First-principles data

Calculations on a C atom (in CH3; bonded to 3 H, and to Si of the surface) of reacted InMe3 (split into C2H6In (on O) and CH3 (on Si)) on am-SiO₂ with a surface concentration of 4.1 Si-CH₃ moieties per nm² (0.69 nm⁻² coverage) with r²SCAN+rVV10 (remark: one small patch, and a learned potential made the glass; other products may be lower) yield a bond length C-H of 1.09 Å, a bond length C-Si (to the surface) of 1.84 Å and a height above the adsorbate-free surface's top heavy atom of 0.2 Å.